{"compound": "willemite-II trisilicon tetranitride", "method": "LDA", "remark": "doubtful: it includes the strain energy of another functional's geometry", "energy relative to the P31c structure [meV/atom]": 77.30}